Relaxed structures from a DFT study of interstitial H at the Ga core of the Lomer edge dislocation in GaAs (F-43m)

They can include metastable forms and reference structures, such as a clean host or a free molecule. Learned potentials proposed many of the starting structures, and made any amorphous part.

The defect in the dipole's cell (As280Ga280H, charge +1), relaxed in r2SCAN:
561
Lattice="19.9079 -20.1493 -2.0116 19.9108 20.1493 1.9971 0 0 16.0337" pbc="T T T"
Ga 19.907 -18.007 -0.007
As 21.98 -16.557 -0.008
As 18.043 -16.509 -0.008
Ga 24.415 -12.279 -0.009
Ga 20.428 -12.248 -0.008
Ga 16.537 -12.139 -0.006
Ga 12.626 -11.974 -0.005
As 26.494 -10.876 -0.01
As 18.524 -10.751 -0.007
As 22.442 -10.81 -0.009
As 10.612 -10.667 -0.004
As 14.632 -10.673 -0.006
Ga 8.63 -6.67 -0.004
Ga 12.596 -6.674 -0.006
Ga 16.504 -6.569 -0.008
Ga 20.381 -6.486 -0.01
Ga 24.386 -6.472 -0.01
Ga 28.473 -6.381 -0.011
Ga 32.58 -6.382 -0.012
As 10.615 -5.358 -0.007
As 6.727 -5.216 -0.002
As 14.508 -5.23 -0.008
As 18.371 -5.053 -0.011
As 22.33 -5.035 -0.01
As 26.365 -4.98 -0.011
As 34.689 -4.979 -0.012
As 30.527 -4.859 -0.012
Ga 11.836 -1.255 0.014
Ga 9.393 -1.215 0.008
Ga 15.783 -0.901 -0.039
Ga 5.518 -0.832 -0.007
Ga 19.741 -0.763 -0.011
Ga 1.514 -0.749 -0.002
Ga 23.755 -0.707 -0.01
Ga 37.306 -0.702 -0.014
Ga 27.833 -0.624 -0.011
Ga 33.223 -0.623 -0.013
As 19.532 -19.408 1.998
Ga 18.273 -15.095 1.997
Ga 22.228 -15.141 1.998
As 20.308 -13.668 1.998
As 24.312 -13.724 2
As 16.465 -13.513 1.999
Ga 18.528 -9.361 1.998
Ga 22.453 -9.369 1.996
Ga 26.496 -9.389 1.997
Ga 30.522 -9.401 1.996
Ga 10.612 -9.327 2
Ga 14.624 -9.33 1.999
As 8.605 -8.01 2.001
As 12.622 -8.012 1.999
As 16.577 -7.932 1.999
As 20.473 -7.904 1.997
As 24.463 -7.93 1.995
As 28.511 -7.878 1.994
Ga 10.614 -4.033 2
Ga 6.84 -3.855 2.001
Ga 14.405 -3.88 1.999
Ga 18.198 -3.652 1.997
Ga 22.155 -3.607 1.996
Ga 26.237 -3.526 1.994
Ga 34.822 -3.524 1.992
Ga 30.53 -3.365 1.993
As 8.795 -2.506 2
As 12.455 -2.531 2
As 16.15 -2.251 1.998
As 5.106 -2.217 2.002
As 20.077 -2.164 1.997
As 24.079 -2.125 1.995
As 36.98 -2.121 1.99
As 28.235 -2.027 1.994
As 32.822 -2.026 1.992
Ga 13.804 1.578 1.998
Ga 7.938 1.917 2.002
Ga 3.961 2.094 2.004
Ga 17.325 2.068 1.997
Ga 21.249 2.135 1.996
Ga 25.155 2.202 1.996
Ga 35.902 2.204 1.99
H 11.235 2.338 1.998
Ga 28.798 2.684 1.993
Ga 32.255 2.684 1.992
As 10.105 3.366 2.001
As 6.092 3.503 2.002
As 15.176 3.524 1.999
As 19.179 3.595 1.997
As 23.103 3.641 1.996
As 26.781 3.939 1.994
As 34.272 3.938 1.992
As 30.526 4.283 1.993
Ga 8.581 7.741 2.001
Ga 12.625 7.722 2
Ga 16.71 7.87 1.998
Ga 20.707 7.902 1.997
Ga 24.599 8.012 1.995
Ga 28.509 8.176 1.994
As 10.61 9.243 2
As 14.626 9.26 1.999
As 18.69 9.335 1.998
As 22.612 9.4 1.995
As 26.503 9.477 1.994
Ga 24.642 13.592 1.995
Ga 16.759 13.677 1.999
Ga 20.767 13.672 1.997
As 18.816 15.118 1.997
As 22.779 15.111 1.996
Ga 19.931 -18.006 4.001
As 22.023 -16.565 4.001
As 18.059 -16.511 4.001
Ga 24.415 -12.276 4.006
Ga 20.428 -12.247 4.003
Ga 16.538 -12.138 4.003
Ga 12.626 -11.974 4.004
As 26.492 -10.87 4.007
As 18.524 -10.751 4.003
As 22.442 -10.809 4.003
As 10.613 -10.667 4.005
As 14.633 -10.673 4.004
Ga 8.63 -6.67 4.006
Ga 12.597 -6.673 4.004
Ga 16.504 -6.569 4.005
Ga 20.382 -6.486 4.002
Ga 24.387 -6.472 4
Ga 28.473 -6.381 3.999
Ga 32.581 -6.382 3.997
As 10.615 -5.358 4.006
As 6.727 -5.216 4.004
As 14.508 -5.229 4.007
As 18.371 -5.053 4.005
As 22.33 -5.035 4.001
As 26.365 -4.98 3.999
As 34.689 -4.979 3.996
As 30.527 -4.859 3.998
Ga 11.837 -1.254 3.986
Ga 9.393 -1.216 3.991
Ga 15.783 -0.901 4.035
Ga 5.518 -0.832 4.012
Ga 19.74 -0.763 4.004
Ga 1.514 -0.749 4.009
Ga 23.756 -0.707 4
Ga 37.306 -0.702 3.995
Ga 27.834 -0.624 3.999
Ga 33.223 -0.623 3.997
As 7.705 0.522 4.011
As 3.645 0.688 4.011
As 17.609 0.672 4.012
As 21.62 0.737 4.003
As 25.642 0.815 4.001
As 35.416 0.816 3.995
As 29.285 1.346 3.998
As 31.769 1.347 3.997
Ga 6.349 4.92 4.02
Ga 14.841 4.918 4.041
Ga 18.9 5.008 4.007
Ga 22.862 5.054 4.002
Ga 26.683 5.31 3.999
Ga 34.364 5.309 3.996
Ga 30.524 5.582 3.997
As 12.638 6.202 3.999
As 8.52 6.26 4.027
As 16.803 6.416 4.004
As 20.823 6.48 4.003
As 24.669 6.637 4
As 28.516 6.843 3.999
As 32.531 6.843 3.997
Ga 14.639 10.753 4.004
Ga 18.686 10.782 4.003
Ga 22.612 10.794 4
Ga 26.514 10.822 3.999
As 16.674 12.215 4.003
As 20.668 12.249 4.001
As 24.563 12.223 3.999
As 12.628 12.269 4.004
Ga 18.999 16.549 4.002
Ga 22.968 16.521 4.001
As 21.078 17.997 4.001
As 13.59 0.433 4.086
Ga 10.532 4.717 4.093
As 19.541 -19.406 6.006
Ga 18.281 -15.095 6.005
Ga 22.244 -15.141 6.005
As 20.318 -13.672 6.005
As 24.335 -13.736 6.004
As 16.469 -13.515 6.007
Ga 18.528 -9.36 6.008
Ga 22.453 -9.367 6.007
Ga 26.495 -9.386 6.01
Ga 10.612 -9.326 6.009
Ga 14.623 -9.33 6.008
As 8.605 -8.009 6.011
As 12.621 -8.011 6.009
As 16.577 -7.933 6.009
As 20.472 -7.903 6.008
As 24.462 -7.928 6.007
As 28.512 -7.878 6.004
Ga 10.614 -4.019 6.006
Ga 6.845 -3.852 6.005
Ga 14.387 -3.868 6.008
Ga 18.196 -3.652 6.016
Ga 22.151 -3.605 6.005
Ga 26.235 -3.524 6.003
Ga 34.823 -3.524 6.001
Ga 30.529 -3.365 6.002
As 8.793 -2.494 5.998
As 12.444 -2.506 6.007
As 16.146 -2.255 6.042
As 5.106 -2.218 6.015
As 20.072 -2.161 6.01
As 24.076 -2.123 6.006
As 36.981 -2.121 6
As 28.234 -2.026 6.003
As 32.822 -2.026 6.001
Ga 8.143 1.908 6.011
Ga 13.085 1.934 6.023
Ga 4.025 2.093 6.013
Ga 17.217 2.086 6.01
Ga 21.214 2.14 6.005
Ga 25.141 2.204 6.005
Ga 35.912 2.205 5.999
Ga 28.794 2.684 6.002
Ga 32.256 2.684 6.001
As 10.605 3.099 6.007
As 6.212 3.47 6.014
As 15.026 3.466 6.02
As 19.118 3.583 6.008
As 23.081 3.638 6.006
As 26.773 3.937 6.003
As 34.276 3.937 6.001
As 30.525 4.282 6.001
Ga 8.574 7.748 6.032
Ga 12.63 7.716 6.011
Ga 16.715 7.87 6.011
Ga 20.708 7.903 6.007
Ga 24.599 8.013 6.004
Ga 28.51 8.176 6.003
As 10.612 9.241 6.01
As 14.628 9.259 6.007
As 18.692 9.337 6.007
As 22.613 9.401 6.005
As 26.504 9.478 6.004
Ga 24.642 13.592 6.003
Ga 16.759 13.677 6.007
Ga 20.768 13.673 6.006
As 18.816 15.118 6.006
As 22.779 15.111 6.005
Ga 19.936 -18.005 8.009
As 22.031 -16.565 8.008
As 18.063 -16.511 8.009
Ga 24.425 -12.283 8.007
Ga 20.433 -12.25 8.009
Ga 16.539 -12.139 8.011
Ga 12.626 -11.975 8.012
As 26.507 -10.886 8.007
As 18.527 -10.753 8.011
As 22.449 -10.815 8.008
As 10.612 -10.668 8.013
As 14.633 -10.675 8.012
Ga 8.632 -6.665 8.013
Ga 12.593 -6.669 8.012
Ga 16.497 -6.565 8.012
Ga 20.378 -6.484 8.013
Ga 24.382 -6.467 8.008
Ga 28.473 -6.38 8.007
Ga 32.582 -6.382 8.005
As 10.613 -5.35 8.011
As 6.727 -5.213 8.011
As 14.502 -5.224 8.014
As 18.366 -5.052 8.019
As 22.325 -5.031 8.01
As 26.364 -4.979 8.007
As 34.689 -4.979 8.005
As 30.527 -4.858 8.006
Ga 9.393 -1.23 8.011
Ga 11.828 -1.233 8.012
Ga 5.536 -0.824 8.016
Ga 15.692 -0.824 8.016
Ga 19.712 -0.751 8.01
Ga 1.524 -0.747 8.017
Ga 23.743 -0.703 8.008
Ga 37.311 -0.701 8.003
Ga 27.829 -0.622 8.007
Ga 33.225 -0.621 8.005
As 7.737 0.53 8.016
As 13.485 0.528 8.013
As 3.661 0.692 8.018
As 17.57 0.688 8.014
As 21.6 0.741 8.01
As 25.632 0.816 8.009
As 35.42 0.817 8.003
As 29.283 1.347 8.006
As 31.768 1.346 8.005
Ga 10.614 4.635 8.017
Ga 6.389 4.914 8.018
Ga 14.838 4.918 8.022
Ga 18.894 5.009 8.012
Ga 22.858 5.055 8.01
Ga 26.682 5.309 8.007
Ga 34.367 5.309 8.005
Ga 30.524 5.581 8.006
As 8.573 6.213 8.013
As 12.652 6.209 8.013
As 16.803 6.413 8.012
As 20.82 6.478 8.01
As 24.668 6.635 8.008
As 28.516 6.842 8.007
As 32.532 6.842 8.005
Ga 10.617 10.747 8.015
Ga 14.64 10.752 8.012
Ga 18.688 10.783 8.012
Ga 22.613 10.794 8.009
Ga 26.514 10.822 8.008
As 16.675 12.215 8.011
As 24.564 12.223 8.007
As 12.63 12.27 8.013
As 20.669 12.25 8.01
Ga 19 16.549 8.011
Ga 22.968 16.521 8.01
As 21.079 17.997 8.011
As 19.541 -19.406 10.013
Ga 18.281 -15.095 10.013
Ga 22.244 -15.142 10.012
As 20.318 -13.672 10.012
As 24.335 -13.736 10.01
As 16.469 -13.516 10.015
Ga 18.526 -9.36 10.014
Ga 22.454 -9.369 10.009
Ga 26.495 -9.387 10.004
Ga 10.611 -9.326 10.017
Ga 14.621 -9.329 10.015
As 8.605 -8.006 10.018
As 12.619 -8.011 10.016
As 16.574 -7.933 10.015
As 20.473 -7.907 10.012
As 24.462 -7.928 10.008
As 28.512 -7.879 10.009
Ga 10.614 -4.019 10.017
Ga 6.842 -3.857 10.018
Ga 14.386 -3.862 10.016
Ga 18.172 -3.63 10.014
Ga 22.143 -3.601 10.013
Ga 26.231 -3.523 10.011
Ga 34.824 -3.523 10.009
Ga 30.528 -3.364 10.01
As 8.788 -2.503 10.017
As 12.442 -2.504 10.017
As 5.111 -2.214 10.02
As 16.117 -2.219 10.015
As 20.06 -2.154 10.014
As 24.069 -2.122 10.012
As 36.983 -2.12 10.007
As 28.231 -2.025 10.011
As 32.823 -2.026 10.009
Ga 8.166 1.913 10.018
Ga 13.049 1.917 10.015
Ga 4.037 2.097 10.02
Ga 17.192 2.098 10.014
Ga 21.204 2.143 10.013
Ga 25.137 2.205 10.013
Ga 35.914 2.206 10.007
Ga 28.793 2.684 10.01
Ga 32.257 2.684 10.009
As 10.61 3.104 10.017
As 6.226 3.469 10.018
As 14.999 3.464 10.015
As 19.108 3.583 10.014
As 23.076 3.638 10.013
As 26.772 3.936 10.011
As 34.277 3.936 10.009
As 30.525 4.281 10.01
Ga 8.596 7.718 10.018
Ga 12.633 7.72 10.017
Ga 16.715 7.868 10.015
Ga 20.708 7.903 10.014
Ga 24.599 8.013 10.012
Ga 28.51 8.175 10.011
As 10.615 9.239 10.017
As 14.631 9.261 10.016
As 18.692 9.337 10.015
As 22.613 9.401 10.013
As 26.504 9.477 10.012
Ga 24.644 13.593 10.01
Ga 16.759 13.676 10.016
Ga 20.768 13.673 10.014
As 18.816 15.118 10.015
As 22.78 15.111 10.014
Ga 19.931 -18.006 12.018
As 22.023 -16.565 12.016
As 18.059 -16.511 12.017
Ga 24.416 -12.277 12.009
Ga 20.428 -12.248 12.015
Ga 16.537 -12.139 12.018
Ga 12.626 -11.974 12.019
As 26.491 -10.87 12.006
As 18.524 -10.752 12.017
As 22.442 -10.81 12.013
As 10.612 -10.667 12.02
As 14.632 -10.674 12.018
Ga 8.631 -6.666 12.022
Ga 12.593 -6.67 12.019
Ga 16.497 -6.565 12.018
Ga 20.379 -6.485 12.013
Ga 24.384 -6.471 12.013
Ga 28.472 -6.381 12.013
Ga 32.581 -6.382 12.013
As 10.613 -5.351 12.022
As 6.727 -5.213 12.025
As 14.502 -5.224 12.018
As 18.367 -5.052 12.009
As 22.327 -5.034 12.014
As 26.363 -4.979 12.014
As 34.689 -4.979 12.013
As 30.526 -4.859 12.013
Ga 9.393 -1.23 12.023
Ga 11.828 -1.233 12.022
Ga 5.536 -0.823 12.023
Ga 15.692 -0.824 12.013
Ga 19.712 -0.751 12.017
Ga 1.524 -0.747 12.024
Ga 23.743 -0.703 12.016
Ga 37.311 -0.701 12.011
Ga 27.828 -0.622 12.015
Ga 33.225 -0.621 12.013
As 7.737 0.53 12.021
As 13.484 0.528 12.017
As 3.661 0.692 12.023
As 17.57 0.688 12.014
As 21.6 0.741 12.016
As 25.632 0.816 12.016
As 35.42 0.817 12.011
As 29.283 1.347 12.015
As 31.768 1.346 12.013
Ga 10.614 4.635 12.017
Ga 6.389 4.914 12.019
Ga 14.838 4.918 12.009
Ga 18.894 5.009 12.016
Ga 22.858 5.055 12.017
Ga 26.682 5.309 12.015
Ga 34.367 5.308 12.013
Ga 30.524 5.581 12.014
As 8.573 6.213 12.022
As 12.652 6.209 12.02
As 16.803 6.413 12.018
As 20.82 6.478 12.018
As 24.668 6.635 12.016
As 28.516 6.842 12.015
As 32.532 6.841 12.013
Ga 10.617 10.747 12.02
Ga 14.64 10.752 12.02
Ga 18.688 10.783 12.018
Ga 22.614 10.796 12.016
Ga 26.515 10.824 12.015
As 16.675 12.215 12.02
As 20.669 12.25 12.018
As 24.565 12.226 12.016
As 12.629 12.269 12.021
Ga 19.001 16.55 12.019
Ga 22.971 16.523 12.018
As 21.082 17.998 12.018
As 19.532 -19.408 14.021
Ga 18.273 -15.095 14.022
Ga 22.228 -15.141 14.019
As 20.308 -13.668 14.02
As 24.312 -13.724 14.015
As 16.465 -13.514 14.023
Ga 18.528 -9.361 14.021
Ga 22.453 -9.369 14.018
Ga 26.496 -9.389 14.016
Ga 30.522 -9.402 14.015
Ga 10.612 -9.326 14.025
Ga 14.623 -9.33 14.022
As 8.604 -8.009 14.025
As 12.621 -8.012 14.023
As 16.577 -7.933 14.021
As 20.472 -7.904 14.019
As 24.462 -7.93 14.018
As 28.511 -7.878 14.018
Ga 10.614 -4.02 14.027
Ga 6.845 -3.852 14.03
Ga 14.387 -3.869 14.024
Ga 18.195 -3.652 14.012
Ga 22.152 -3.606 14.019
Ga 26.234 -3.525 14.018
Ga 34.823 -3.524 14.017
Ga 30.529 -3.365 14.018
As 8.793 -2.495 14.035
As 12.445 -2.507 14.026
As 16.146 -2.255 13.988
As 5.106 -2.218 14.024
As 20.072 -2.162 14.017
As 24.076 -2.124 14.019
As 36.98 -2.121 14.015
As 28.233 -2.027 14.018
As 32.822 -2.026 14.017
Ga 8.143 1.908 14.026
Ga 13.084 1.934 14.007
Ga 4.025 2.093 14.028
Ga 17.216 2.086 14.018
Ga 21.213 2.14 14.021
Ga 25.141 2.204 14.021
Ga 35.912 2.205 14.015
Ga 28.794 2.684 14.019
Ga 32.256 2.684 14.017
As 10.605 3.1 14.027
As 6.212 3.47 14.022
As 15.025 3.466 14.011
As 19.118 3.583 14.021
As 23.081 3.638 14.021
As 26.773 3.937 14.019
As 34.276 3.936 14.017
As 30.525 4.282 14.018
Ga 8.574 7.748 14.004
Ga 12.63 7.716 14.022
Ga 16.715 7.87 14.02
Ga 20.709 7.904 14.02
Ga 24.599 8.013 14.019
Ga 28.509 8.176 14.018
As 10.612 9.241 14.024
As 14.628 9.259 14.025
As 18.692 9.337 14.022
As 22.613 9.402 14.02
As 26.504 9.478 14.019
Ga 24.644 13.593 14.021
Ga 16.759 13.677 14.024
Ga 20.768 13.672 14.022
As 18.816 15.118 14.022
As 22.78 15.111 14.021
As 13.588 0.433 15.943
Ga 10.532 4.717 15.941
As 7.705 0.522 16.026
As 3.645 0.688 16.03
As 17.609 0.672 16.016
As 21.62 0.737 16.023
As 25.642 0.815 16.024
As 35.415 0.816 16.019
As 29.285 1.346 16.023
As 31.768 1.347 16.022
Ga 6.35 4.919 16.017
Ga 14.841 4.918 15.99
Ga 18.9 5.008 16.021
Ga 22.862 5.054 16.025
Ga 26.683 5.31 16.023
Ga 34.364 5.309 16.021
Ga 30.523 5.581 16.022
As 12.638 6.202 16.034
As 8.52 6.259 16.008
As 16.803 6.416 16.026
As 20.823 6.48 16.025
As 24.669 6.637 16.023
As 28.516 6.843 16.023
As 32.53 6.843 16.021
Ga 14.639 10.753 16.028
Ga 18.686 10.782 16.027
Ga 22.612 10.794 16.025
Ga 26.514 10.822 16.024
As 16.674 12.215 16.028
As 20.668 12.249 16.026
As 24.563 12.223 16.024
As 12.628 12.269 16.029
Ga 19 16.549 16.026
Ga 22.968 16.521 16.024
As 21.079 17.997 16.024
